First-principles data

Within HSE06, TaNbCo4 in #164 (remark: doubtful) is found to have a volume of 14 Å³/atom.

Si4H8N2S2 in C2/c (-3% biaxial strain in the (100) plane, other dimensions held) was studied in rVV10, where its electron effective mass equals 1.21 m_e.

CrMnCo4Al2 in #123 was studied in r2SCAN (remark: without LO-TO splitting), where its highest zone-center phonon equals 383 cm-1.

beta-indium monoselenide (+1.12% shear strain between [11-20] and [1-100]) was studied in PET-MAD-S 1.6+D3(BJ) (machine-learned potential), where its energy relative to the unstrained cell equals 0.252 meV/atom and its shear stress equals 0.249 GPa.

Ag8In3Sb in R3m was studied in SG4, where its formation energy equals 0.0 eV/atom.

WMoSSe3 in #11 was studied in GFN1-xTB (tight binding) (remark: doubtful: it relaxed to a cell whose proportions differ from the given one's by over 8%), where its computed band gap equals 1.3 eV.

ScPtCo2 in #123 (spins up-up-down-down) was studied in HSE06, where its largest spin moment on one atom equals 1.768 μB.

Within MACE-MPA-0 (machine-learned potential), Ga6NP4As in #156 is found to have a shear modulus (Hill average) of 34.92 GPa, a Young's modulus (Hill average) of 90.99 GPa, an elastic constant C11 of 117.6 GPa, an elastic constant C12 of 59.65 GPa, an elastic constant C13 of 43.77 GPa and an elastic constant C33 of 165.4 GPa.

BeAg2PbS4 in I-42m was studied in r2SCAN, where its density of states within about 0.2 eV of the Fermi level equals 0.237 states/eV per atom, its shear modulus (Hill average) equals 18.52 GPa, its Young's modulus (Hill average) equals 50.59 GPa, its elastic constant C11 equals 73.70 GPa, its elastic constant C12 equals 54.55 GPa and its elastic constant C13 equals 55.99 GPa.

Within LDA, a 2D sheet of CdSn5O6 (remark: doubtful) is found to have an ionization potential of 4.8 eV.

Sc2PAs in #194 was studied in PET-OMat-S (machine-learned potential), where its volume equals 20 Å³/atom.

TiPt7 in #139 (+1% biaxial strain in the (001) plane, other dimensions held) was studied in PET-OMat-S (machine-learned potential), where its energy relative to the unstrained cell equals 4.718 meV/atom and its mean in-plane stress, positive in tension equals 4.746 GPa.

Hf2Ru3N5 in #139 was studied in LDA (remark: doubtful: the result may have an error that comes from the set-up or the analysis), where its largest spin moment on one atom equals 0.654 μB.

Within SCAN, Cu2Ni3Sn2 in #12 (at 9 GPa) is found to have a density of states within about 0.2 eV of the Fermi level of 0.529 states/eV per atom.

Sc2HfZr3Zn6 in #107 (+1% biaxial strain in the (001) plane) was studied in PBEsol, where its volume equals 18 Å³/atom.

Within MVS, Bi4SiS4 in #9 is found to have a density of states within about 0.4 eV of the Fermi level of 0.304 states/eV per atom.